DFT-r2SCAN gives La4Pt2Au3 (P-3m1) a calculated Eg^SOC of 0.00 eV. DFT-HSE06 gives Ca3RhBi2 (Pnma) a calculated Eg^SOC of 0.00 eV. DFT-r2SCAN predicts that BaMgIrIn2 (P4/mmm) has a calculated Eg^SOC of 0.00 eV. DFT-r2SCAN gives HfCoIn5 (P4/mmm) a calculated Eg^SOC of 0.00 eV. DFT-r2SCAN predicts that BaTa2Nb2O6 (P4/mmm) has a calculated Eg^SOC of 0.00 eV. DFT-r2SCAN gives TiWMoMn (F-43m) a calculated Eg^SOC of 0.00 eV. DFT-HSE06 predicts that ordered Rb0.5K0.5Hg0.5Zn0.5As (P3m1) has a calculated Eg^SOC of 0.25 eV. DFT-r2SCAN predicts that LiSr2Pt4Si3 (P-4m2) has a calculated Eg^SOC of 0.00 eV. r2SCAN+U gives Bi2CoO6 (P321) a calculated Eg^SOC of 0.00 eV. DFT-r2SCAN predicts that Ca2LaPt (Pnma) has a calculated Eg^SOC of 0.00 eV. DFT-HSE06 gives RbTe6 (C2/c) a calculated Eg^SOC of 0.00 eV. DFT-r2SCAN gives HfRh3Al2 (P4/mmm) a calculated Eg^SOC of 0.00 eV. DFT-r2SCAN predicts that Au2PdIn (F-43m) has a calculated Eg^SOC of 0.00 eV. DFT-r2SCAN predicts that TiPdPtIn (F-43m) has a calculated Eg^SOC of 0.00 eV. DFT-HSE06 gives AuTl5Sb2 (R-3m) a calculated Eg^SOC of 0.00 eV. DFT-r2SCAN gives Ca2Pt2Al3 (C2/m) a calculated Eg^SOC of 0.00 eV. DFT-r2SCAN gives Yb2Pd3Ga9 (C2/c) a calculated Eg^SOC of 0.00 eV. DFT-HSE06 predicts that Ca3Ni6Sb4As2 (Immm) has a calculated Eg^SOC of 0.00 eV. DFT-HSE06 predicts that BiSb2As (R3m) has a calculated Eg^SOC of 0.00 eV. DFT-r2SCAN predicts that Hf4PdGa (I422) has a calculated Eg^SOC of 0.00 eV. DFT-HSE06 predicts that SnNb3Se6 (P63/mcm) has a calculated Eg^SOC of 0.00 eV. DFT-r2SCAN gives Y2Pt9Bi (P4/mmm) a calculated Eg^SOC of 0.00 eV. DFT-r2SCAN gives Ti4GeSb2 (I4/mcm) a calculated Eg^SOC of 0.00 eV. DFT-r2SCAN gives ZrPd5Au6 (Cmmm) a calculated Eg^SOC of 0.00 eV. DFT-r2SCAN gives Ni2AuSn4 (R-3m) a calculated Eg^SOC of 0.00 eV. r2SCAN+rVV10 predicts that Ag2AsTeS4 (P1) has a calculated Eg^SOC of 0.00 eV. DFT-r2SCAN gives Ti8CrBi2 (Immm) a calculated Eg^SOC of 0.00 eV. DFT-HSE06 predicts that 1T-ZrTe2 (P-3m1) has a calculated Eg^SOC of 0.00 eV. DFT-HSE06 predicts that Ca2YW2O8(AsO4) (I41/a) has a calculated Eg^SOC of 5.45 eV. DFT-HSE06 gives BaIn2Ge2 (P-3m1) a calculated Eg^SOC of 0.00 eV. DFT-HSE06 predicts that HgBePO4 (Pna21) has a calculated Eg^SOC of 0.00 eV. DFT-r2SCAN gives AlSn4 (P2/c) a calculated Eg^SOC of 0.00 eV.